First-principles data

When Hf₂Rh₃Zn₃ (P4mm, no. 99) (+1.5% (001) biaxial strain, out-of-plane dimension fixed) is calculated with DFT (PBE), the avg. NN distance r_NN is 2.759 Å, the shortest Rh–neighbor distance in the first coordination shell is 2.687 Å and the maximum distance from Rh to its first-shell neighbors is 2.856 Å.
When NaGaSeTe (P3m1, no. 156) (in the unit cell of InGaSeTe) is calculated with PBE+D3(BJ), the avg. NN distance r_NN is 2.682 Å and the average nearest-neighbor distance at the 4-coordinate Na site is 2.911 Å.
When an ultrathin sheet of CdHgBr₄ (in the unit cell of CdHgCl₄) is calculated with DFT (PBE), the avg. NN distance r_NN is 2.806 Å, the geometric thickness (center to center of the outermost atoms) is 3.343 Å and the average nearest-neighbor distance at the 3-coordinate Br site is 2.819 Å.
We ran DFT (r2SCAN) on Sr₂HfTiO₆ (Amm2, no. 38) (+3% (001) biaxial strain, out-of-plane dimension fixed) and found that its avg. NN distance r_NN is 2.093 Å and its maximum distance from Ti to its first-shell neighbors is 1.980 Å.